Simulation summary

Formula & Case & Functional & Remark & Result \\
\hline
a-(La2O3)0.342(TiO2)0.658 & - & r2SCAN+rVV10 & a learned potential made the glass & Cahill-Pohl lower limit to the thermal conductivity at room temperature 0.88 W m⁻¹ K⁻¹; Cahill minimum lattice thermal conductivity κ_min at high temperature 0.99 W m⁻¹ K⁻¹; longitudinal acoustic (LA) sound velocity v_LA 5.15 km s⁻¹; S-wave velocity 2.58 km s⁻¹ \\
a-Al25Hf12.5O62.5 (at.%) & phosphorus incorporated on the aluminum site, site-to-site average & HSE06 hybrid DFT & this method failed its lab check; a learned potential made the glass & transition level (0/2+) above E_v 3.55 eV; transition level (0/2+) below E_c 2.18 eV \\
a-(Al2O3)0.299(ZnO)0.507(In2O3)0.194 & - & r2SCAN+rVV10 & a learned potential made the glass & specific heat capacity in the harmonic approximation at 100 K 0.208 J/(g K); specific heat capacity in the harmonic approximation at 150 K 0.311 J/(g K); specific heat capacity in the harmonic approximation at 200 K 0.395 J/(g K); specific heat capacity in the harmonic approximation at 250 K 0.459 J/(g K); specific heat capacity in the harmonic approximation at room temperature 0.507 J/(g K); specific heat capacity in the harmonic approximation at 400 K 0.571 J/(g K) \\
a-(HfO2)0.802(Sc2O3)0.198 & - & r2SCAN+rVV10 & a learned potential made the glass & Cahill-Pohl lower limit to the thermal conductivity at room temperature 0.96 W m⁻¹ K⁻¹; Cahill minimum lattice thermal conductivity κ_min at high temperature 1.1 W m⁻¹ K⁻¹; longitudinal acoustic (LA) sound velocity v_LA 5.02 km s⁻¹; S-wave velocity 2.59 km s⁻¹ \\